Simulation summary

Task: estimate the HSE06+D3(BJ) result for NbSnS2Se2 in P-3m1 (+2.4% biaxial strain in the (0001) plane, other dimensions held).
Answer: DOS within ~0.2 eV of EF 0.314 states/eV per atom, strain energy 13.98 meV/atom and direction-averaged in-plane stress σip (positive for tension) 4.229 GPa

Task: estimate the MS1 result for Au2ZrAl in P4/mmm (on the lattice of Au2AgAl) (remark: doubtful).
Answer: DOS within ~0.2 eV of EF 0.601 states/eV per atom and average Fermi velocity 5.565 10⁵ m/s

Q: What does r2SCAN give for TiTa2Nb3C3 in R3?
A: The DOS within ~0.2 eV of EF is 0.528 states/eV per atom.

Q: What does HISS give for RhAu in I41/amd (on the lattice of RhPt)?
A: The DOS within ~0.2 eV of EF is 0.349 states/eV per atom, the spin polarization near the Fermi level is -45.84 % and the maximum spin magnetic moment on a single atom is 1.281 μ_B.

Q: What does PBEsol give for ordered Ba0.5Sr0.5TaO3 in P4/mmm (+2.4% shear strain between [001] and [110])?
A: The DOS within ~0.2 eV of EF is 0.237 states/eV per atom, the strain energy is 1.354 meV/atom and the shear stress component is 1.421 GPa.

Task: estimate the r2SCAN result for ordered LaAgSi0.5Sn0.5 in P3m1.
Answer: DOS within ~0.2 eV of EF 0.200 states/eV per atom

Task: estimate the HSE06 result for La2NiTe in R-3m (on the lattice of La2PtTe).
Answer: DOS within ~0.2 eV of EF 0.341 states/eV per atom and average Fermi velocity 2.495 10⁵ m/s

Task: estimate the PBEsol+SOC result for SrCa2LaNi in P4/mmm.
Answer: DOS within ~0.2 eV of EF 0.800 states/eV per atom

Task: estimate the HSE06 result for La2InCuSi2 in P-6m2.
Answer: DOS within ~0.2 eV of EF 0.449 states/eV per atom, shear modulus (VRH average) 48.16 GPa, modulus of elasticity (Hill average) 119.2 GPa, c11 157.7 GPa, c12 64.14 GPa and c13 39.05 GPa

Q: What does r2SCAN+D4 give for MgCuZn2 in Cmmm?
A: The DOS within ~0.2 eV of EF is 0.292 states/eV per atom and the average Fermi velocity is 11.39 10⁵ m/s.

Q: What does LDA give for LaRh2GaGe in I4mm?
A: The DOS within ~0.2 eV of EF is 0.494 states/eV per atom.

Q: What does revTPSS give for SrCu4Ag in F-43m (on the lattice of SrPd4Ag)?
A: The DOS within ~0.2 eV of EF is 0.531 states/eV per atom.

Task: estimate the HSE06 result for LiZrIn6 in P4/mmm.
Answer: DOS within ~0.2 eV of EF 0.328 states/eV per atom

Q: What does PBEsol give for ZrCoNiSi2 in I-4m2 (+1% uniaxial strain along [001])?
A: The DOS within ~0.2 eV of EF is 0.776 states/eV per atom, the spin polarization near the Fermi level is 4.05 %, the maximum spin magnetic moment on a single atom is 0.083 μ_B, the strain energy is 0.886 meV/atom and the uniaxial stress (+ tensile, − compressive) is 1.398 GPa.

Task: estimate the WC result for Ta2Pt in I4/mcm.
Answer: DOS within ~0.2 eV of EF 0.732 states/eV per atom

Task: estimate the PBEsol result for Ag4OBrI in I4mm (on the lattice of Na4OBrI).
Answer: DOS within ~0.2 eV of EF 0.270 states/eV per atom

Task: estimate the LDA result for IrO2 in P42/mnm (-1% uniaxial strain along [100]).
Answer: DOS within ~0.2 eV of EF 0.468 states/eV per atom, strain energy 0.300 meV/atom and uniaxial stress (+ tensile, − compressive) -0.823 GPa

Q: What does HSE06 give for MgSc2Ni in P4/mmm?
A: The DOS within ~0.2 eV of EF is 0.553 states/eV per atom, the average Fermi velocity is 5.547 10⁵ m/s, the shear modulus (VRH average) is 37.07 GPa, the modulus of elasticity (Hill average) is 93.94 GPa, the c11 is 147.8 GPa and the c12 is 28.06 GPa.

Q: What does LDA (VWN) give for Hf2ZrCN2 in I4mm?
A: The DOS within ~0.2 eV of EF is 0.248 states/eV per atom.

Q: What does r2SCAN give for W3Cu in Pm-3n?
A: The DOS within ~0.2 eV of EF is 0.727 states/eV per atom.

Q: What does LAK give for W2Ti in Cmcm?
A: The DOS within ~0.2 eV of EF is 0.827 states/eV per atom.

Q: What does TPSS give for LaCu2Ga in R-3m?
A: The DOS within ~0.2 eV of EF is 0.716 states/eV per atom and the average Fermi velocity is 4.146 10⁵ m/s.

Task: estimate the HSE06 result for YRh2B2 in Fddd (on the lattice of CaRh2B2).
Answer: DOS within ~0.2 eV of EF 0.310 states/eV per atom

Task: estimate the r2SCAN result for MoPd4 in I4/m (+3% biaxial strain in the (001) plane).
Answer: DOS within ~0.2 eV of EF 0.759 states/eV per atom, strain energy 16.12 meV/atom and direction-averaged in-plane stress σip (positive for tension) 5.381 GPa

Q: What does PBEsol give for Ni2P in I4/mcm (at 8 GPa)?
A: The DOS within ~0.2 eV of EF is 0.683 states/eV per atom.

Task: estimate the LDA+SOC result for TiAl2 in P6/mmm.
Answer: DOS within ~0.2 eV of EF 1.050 states/eV per atom

Task: estimate the r2SCAN result for Ni2AuZn3 in P4/mmm (on the lattice of Ni2AuCu3) (remark: doubtful).
Answer: DOS within ~0.2 eV of EF 0.405 states/eV per atom

Task: estimate the r2SCAN result for TiSe2 in P63mc.
Answer: DOS within ~0.2 eV of EF 0.263 states/eV per atom

Q: What does rVV10 give for GeSe in Cmcm?
A: The DOS within ~0.2 eV of EF is 0.148 states/eV per atom.

Task: estimate the r2SCAN result for ScAu4In in Cmmm (on the lattice of YAu4In).
Answer: DOS within ~0.2 eV of EF 0.348 states/eV per atom, direction-averaged Drude plasma frequency 4.880 eV and product of resistivity and electron mean free path, averaged over directions 15.58 10⁻¹⁶ Ω m²

Task: estimate the LDA result for YVN2 in R-3m (on the lattice of YTaN2).
Answer: DOS within ~0.2 eV of EF 0.586 states/eV per atom, average Fermi velocity 2.565 10⁵ m/s, direction-averaged Drude plasma frequency 3.141 eV, in-plane Drude plasma frequency 3.358 eV, c-axis Drude plasma frequency 2.653 eV and product of resistivity and electron mean free path, averaged over directions 14.44 10⁻¹⁶ Ω m²

Task: estimate the LDA result for BaCdCu2Zn in I-4m2 (on the lattice of BaCdAu2Zn).
Answer: DOS within ~0.2 eV of EF 0.465 states/eV per atom